First-principles data

With spin-polarised G₀W₀@HSE06, we obtain for WBO4 [I41/amd] (start: HSE06) an E(lowest unoccupied d) − E_CBM (G₀W₀/HSE06) of 0.00 eV.